[r2SCAN+rVV10] clean m-HfO2(-111), etch step *HfF + HF(g) → *HfF-F + H (on 1 O) (HF splitting its H-F bond; once the site has reacted with 1 HF), 1.31 nm² cell: Hf-F distance of the newly formed bond in the product = 2.26 Å